Simulation summary

[Stillinger-Weber (force field)] Hg5S3Se2 in I-4m2: volume = 26.3 Å³ per atom
[PBEsol] β-AlCo: volume = 11.2 Å³ per atom